* RhScAl2S6 (R-3): PET-OMat-S (machine-learned potential) B0 78 GPa
* HfPtS3Te (P3m1): HSE06+D3(BJ) B0 50 GPa
* KNa2H3 (Immm): LDA B0 22 GPa
* ordered In0.4Al0.6As0.2Sb0.8 (R3m): PET-OMAD-S (machine-learned potential) B0 48 GPa
* MgTi2Zr (P4mm): PBEsol B0 81 GPa
* Y2GaAl (P4/mmm): PBEsol B0 70 GPa
* TiRh2Li (P4/mmm): PBEsol B0 155 GPa
* Mg3Hf4Zr2 (P-1): PBEsol B0 78 GPa